Compound, Space group, Case, Functional, Remark, Result
B32 LiAl, -, -, r2SCAN, -, mean atomic volume 15.9 Å^3/atom
CoRh2Zn, Pmc2_1, -, r2SCAN, the magnetic order is undecided, largest local moment 2.33 μ_B; magnetization 0.00 T; absolute value of the spin polarization at EF 0.0 %; ferromagnetic stabilization energy relative to the lowest competing magnetic order 0.0 meV per magnetic atom
AgP6I, P-1, -, HSE06, -, calculated Eg (direct) 1.37 eV; calculated fundamental gap including spin–orbit effects 1.35 eV
Rh3H8, Pm-3m, -, PBEsol, -, mean atomic volume 6.6 Å^3/atom
NaCrSe, P4/nmm, -, r2SCAN+rVV10, -, largest local moment 3.71 μ_B; magnetization 0.00 T; ferromagnetic stabilization energy relative to the lowest competing magnetic order -563 meV per magnetic atom
BaAl4, I4/mmm, -, PBEsol, -, "mean linear thermal expansion coefficient at 300 K (full QHA, PBEsol) 16.0 ×10⁻⁶ K⁻¹; PBEsol percentage of the other modes' thermal expansion cancelled at 300 K by phonons that stiffen on expansion 0.0 %"
BiTaO4, Pnna, -, r2SCAN, -, electronic dielectric constant 5.35; min. optical phonon freq. (Γ point) 29 cm⁻¹; maximum zone-center phonon frequency with LO-TO splitting 902 cm⁻¹; average frequency of the IR-active modes 53 cm⁻¹
VO2F, Cc, no spin, r2SCAN+rVV10, -, formation energy -2.67 eV per atom
RaNi2Ge, P6_3/mmc, -, r2SCAN, -, formation energy -0.28 eV per atom
BaBe2(PO4)2, P2_1/c, -, r2SCAN, -, mean atomic volume 12.4 Å^3/atom
Be2SbI, I-42d, -, "r2SCAN, of the electrons alone, at long wavelengths", -, Δn 0.009; refraction index 2.670
Ba2Ca(BO3)2, R-3m, -, HSE06, -, calculated energy band gap 6.01 eV